First-principles data

formula  space group  case  method  polycrystalline transverse sound velocity [km/s]  elastic Debye temperature θD [K]  experimental value
Hg3 Pb1 S2 Te2  #38  -  DFT (PBEsol)  1.301  140.2  -
I3 K1 Rb1 Tl1  #15  -  DFT (PBEsol)  1.152  108.6  -
ordered Al0.25Ga0.75O  #1  -  DFT (PBEsol)  3.131  419.3  -
hcp Pb  P63/mmc  started as C2/m  r2SCAN meta-GGA  1.002  107.3  Pb (fcc, Fm-3m): transverse speed of sound = 710 m/s (293 K); Pb (phase not stated): Debye temperature = 88 K (14 to 573 K, calorimetric, heat capacity Debye fit)
CaCl2  Pbcn  -  DFT (PBEsol)  2.143  238.9  -
Al1 Ga1 Hf1 Ti1  #47  -  HISS  3.297  421.3  -
Ag2 Ga2 Mg2 S5 Se1  #1  -  DFT (PBEsol)  2.106  251.9  -
Ca4PI5  C2/m  -  HSE06 hybrid DFT  1.783  177.1  -
Mg2 O2 S2 Zr1  #8  -  MACE-MPA-0 (machine-learned potential)  3.047  386.7  -
K4Na2Li2TeSe3  Fmm2  -  DFT (PBEsol)  2.031  222.4  -
Mg3ZnSe3Te  Cm  -  DFT (PBEsol)  1.980  221.6  -
B2 La1 Ni1  #38  -  DFT (PBEsol)  2.836  383.6  -
Ca4 Ir1 La4 Ru1  #139  -  HSE06 hybrid DFT  2.041  203.5  -
Al3 In1 P2 Sb2  #38  -  DFT (PBEsol)  2.819  316.8  -
Cd3 Hg1 Se2 Te2  #35  -  r2SCAN meta-GGA  1.530  161.3  -
La1 Sn1 Y2  #99  -  DFT (PBEsol)  1.998  215.3  -